Computed values

## BaPt4B4 [I4/m], Ga substituting for B, 1 in 12
r2SCAN results
lattice constant a: 8.542 Å
lattice constant c: 3.628 Å
mean distance from the doped site to its 6 nearest neighbours: 2.395 Å
change in volume per atom: 3.699 %

## Ta$_{3}$WCo$_{8}$ [P3m1]
PBEsol results
lattice constant a: 4.678 Å
lattice constant c: 7.634 Å

## hexagonal perovskite barium nickelate, Hf on the Ni site, 1/6 substitution
r2SCAN results
lattice constant a: 5.712 Å
lattice constant c: 4.885 Å
mean distance from the doped site to its 6 nearest neighbours: 2.070 Å
change in volume per atom: 4.498 %

## stannite copper cadmium tin sulfide, Ir on the Sn site, 1/4 substitution
r2SCAN results
lattice constant a: 5.562 Å
lattice constant c: 10.75 Å
mean distance from the doped site to its 4 nearest neighbours: 2.262 Å
change in volume per atom: -1.946 %

## PdSe2 [Pa-3], Be substituting for Pd, 1 in 16
r2SCAN results
lattice constant a: 6.220 Å
mean distance from the doped site to its 6 nearest neighbours: 2.521 Å
change in volume per atom: -0.810 %

## Co2NiAgAl4 [C2/m]
r2SCAN results
lattice constant a: 6.016 Å
lattice constant b: 11.99 Å
lattice constant c: 2.787 Å

## WMo2S5Te [Cm]
r2SCAN+D3(BJ) results
lattice constant a: 13.02 Å
lattice constant b: 3.229 Å
lattice constant c: 9.918 Å
density: 6.325 g/cm³
mean distance to the nearest neighbour: 2.432 Å
β of the conventional cell: 123.3 °

## Cd2Hg3Zn3Te8 [P-4], Ga substituting for Zn (site 2 of 2), 1 in 6
r2SCAN results
lattice constant a: 6.470 Å
lattice constant c: 12.64 Å
mean distance from the doped site to its 4 nearest neighbours: 2.687 Å
change in volume per atom: 1.137 %

## RuAsSe [P2$_{1}$], C on the As site (site 1 of 2), 1/12 substitution
r2SCAN results
lattice constant a: 6.115 Å
lattice constant b: 6.060 Å
lattice constant c: 6.181 Å
mean distance from the doped site to its 4 nearest neighbours: 2.285 Å
change in volume per atom: -0.990 %

## Sb$_{6}$S$_{4}$Te$_{5}$ [Cm]
r2SCAN+D3(BJ) results
lattice constant a: 20.29 Å
lattice constant b: 4.115 Å
lattice constant c: 13.41 Å
density: 5.676 g/cm³
mean distance to the nearest neighbour: 2.795 Å
β of the conventional cell: 128.6 °

## Ba$_{2}$Ag$_{4}$Zn$_{3}$Ga [C222]
r2SCAN results
lattice constant a: 6.630 Å
lattice constant b: 6.787 Å
lattice constant c: 10.35 Å

## CaNi$_{4}$Sb$_{2}$ [P4$_{2}$/mnm]
r2SCAN results
lattice constant a: 7.624 Å
lattice constant c: 3.923 Å

## K$_{2}$ZnGe$_{2}$O$_{6}$ [C222$_{1}$], In on the Zn site, 1/4 substitution
r2SCAN results
lattice constant a: 6.447 Å
lattice constant b: 9.893 Å
lattice constant c: 10.91 Å
mean distance from the doped site to its 4 nearest neighbours: 2.117 Å
change in volume per atom: 2.788 %

## ordered CoGa$_{0.25}$Al$_{0.75}$ [Pmmm]
r2SCAN results
lattice constant a: 2.832 Å
lattice constant b: 3.998 Å
lattice constant c: 7.992 Å

## Ru$_{3}$PtGeSi$_{3}$ [P4mm]
r2SCAN results
lattice constant a: 2.996 Å
lattice constant c: 11.72 Å
density: 10.34 g/cm³
mean distance to the nearest neighbour: 2.543 Å
shortest distance between two atoms: 2.510 Å

## TiRh5Zn2 [I4/mmm]
r2SCAN results
lattice constant a: 3.949 Å
lattice constant c: 14.03 Å

## La$_{2}$Y$_{2}$O [P4/mmm], Lu on the Y site (14-fold site), 1/12 substitution
PBEsol results
lattice constant a: 5.247 Å
lattice constant c: 4.601 Å
mean distance from the doped site to its 2 nearest neighbours: 2.253 Å
change in volume per atom: -0.324 %

## TlSbSe$_{2}$ [P1], As on the Se site (site 2 of 4), 1/24 substitution
r2SCAN results
lattice constant a: 4.136 Å
lattice constant b: 9.207 Å
lattice constant c: 12.97 Å
mean distance from the doped site to its 5 nearest neighbours: 3.042 Å
change in volume per atom: 0.000 %

## Li$_{6}$Nb$_{2}$PO$_{6}$ [P1], distant pair
r2SCAN results
lattice constant a: 7.138 Å
lattice constant b: 6.629 Å
lattice constant c: 8.477 Å
shortest distance between the two P atoms: 4.413 Å

## WFePd$_{6}$ [P4/mmm]
r2SCAN results
lattice constant a: 3.893 Å
lattice constant c: 7.737 Å

## GeSiC [P1], Sb on the Ge site (site 3 of 4), 1/8 substitution
r2SCAN results
lattice constant a: 3.346 Å
lattice constant b: 6.067 Å
lattice constant c: 9.284 Å
mean distance from the doped site to its 4 nearest neighbours: 2.472 Å
change in volume per atom: 3.406 %

## L12 Pd$_{3}$Sn, Al on the Pd site, 1/24 substitution
r2SCAN results
lattice constant a: 4.003 Å
mean distance from the doped site to its 12 nearest neighbours: 2.798 Å
change in volume per atom: -0.007 %

## Zr$_{4}$AuC$_{2}$As [P$\bar{6}$m2]
r2SCAN results
lattice constant a: 3.424 Å
lattice constant c: 13.20 Å

## SnGeSi$_{4}$ [P3m1], Ga on the Ge site (next to 1 Ge and 3 Si), 1/6 substitution
r2SCAN results
lattice constant a: 3.987 Å
lattice constant c: 19.83 Å
mean distance from the doped site to its 4 nearest neighbours: 2.415 Å
change in volume per atom: -0.132 %